DFT results

compound	space group	case	method	remark	γ_surf [J m-2]
Al4Si (0 0 1)	I4/m, no. 87	14.1 Å thick film	HSE06 hybrid DFT	doubtful: it includes the strain energy of another functional's geometry	0.89
CaYIr (1 1 0)	F-43m, no. 216	21.4 Å thick film	r2SCAN meta-GGA	-	0.97
TiNbMoAl	P4mm	(110) surface, 6.9 Å film	r²SCAN+D3(BJ)-ATM+SOC	-	2.56
Mg3Ga (10-11)	R-3m, no. 166	10.4 Å thick film	PET-OMAD-S (machine-learned potential)	doubtful: the cells may differ in a second way, such as a distortion that only some of them made, so their differences needn't come from the stated change	0.61
CaMgAu4In2 (11-20)	R-3m, no. 166	4.8 Å thick film	HSE06 hybrid DFT	doubtful: it includes the strain energy of another functional's geometry	0.71
CaNi2Ga2 (1 0 0)	I4/mmm, no. 139	8.1 Å thick film	r2SCAN meta-GGA	-	1.20
Nb2Ru6B (1 1 1)	Fm-3m, no. 225	9.1 Å thick film	PET-OMat-S (machine-learned potential)	-	2.29
Zr2Co2Al (0 1 0)	Immm, no. 71	13.0 Å thick film	SevenNet-l3i5 (machine-learned potential)	-	2.01
HfZr5In4	P4/mmm	(110) surface, 8.8 Å film	r2SCAN meta-GGA	-	1.46
ordered Sr0.5Ca0.5TiO3 (1 0 0)	I-42m, no. 121	10.8 Å thick film	r2SCAN meta-GGA	-	1.13
BaOsFeO6 (11-20)	P312, no. 149	7.6 Å thick film	r2SCAN meta-GGA	doubtful: the reference from which the result counts may be unsound	0.34
BaAu2SnSb	I-4m2	(100) surface, 9.4 Å film	HSE06 hybrid DFT	doubtful: it includes the strain energy of another functional's geometry	0.59
CoPTe (1 0 0)	P21/c, no. 14	11.5 Å thick film	HSE06 hybrid DFT	doubtful: it includes the strain energy of another functional's geometry	0.63
LaCu2P2	I4/mmm	(100) surface, 11.6 Å film	r2SCAN meta-GGA	-	1.19
Cs2SrSn2Se4 (0 1 0)	C2/m, no. 12	6.3 Å thick film	DFT (PBEsol)	doubtful: the cells may differ in a second way, such as a distortion that only some of them made, so their differences needn't come from the stated change	0.37
TaZn8 (1 0 0)	I4/mmm, no. 139	12.3 Å thick film	r2SCAN meta-GGA	-	0.91
ordered Mg0.2Zn0.8Sc (1 0 1)	P4/mmm, no. 123	9.7 Å thick film	PET-OMat-S (machine-learned potential)	-	1.26
Ti2PtAl3 (10-10)	P63/mmc, no. 194	8.9 Å thick film	MACE-MPA-0 (machine-learned potential)	-	1.59
NaAgIn2Te4	I-42m	(100) surface, 12.8 Å film	r2SCAN meta-GGA	-	0.52
Ti3Nb2C4	C2/m	(001) surface, 13.1 Å film	N12	doubtful: it includes the strain energy of another functional's geometry	2.63
Nb8Fe	Fmmm	(001) surface, 13.6 Å film	N12	doubtful: it includes the strain energy of another functional's geometry	2.54
Sc5SeS5	P-1	(010) surface, 10.9 Å film	r2SCAN meta-GGA	-	1.54
CrAg8 (0 0 1)	I4/mmm, no. 139	6.1 Å thick film	r2SCAN meta-GGA	-	1.07
Au4Al (0 0 1)	P213, no. 198	13.8 Å thick film	HSE06 hybrid DFT	doubtful: it includes the strain energy of another functional's geometry	1.16